{"formula": "LaYSe2", "sg": "R-3m", "xc": "r2SCAN+rVV10", "states at the Fermi level per eV per atom of its element (La 5d)": 0.87, "states at the Fermi level per eV per atom of its element (La 4f)": 0.23, "states at the Fermi level per eV per atom of its element (Y 4d)": 0.68, "states at the Fermi level per eV per atom of its element (Se 4p)": 0.074}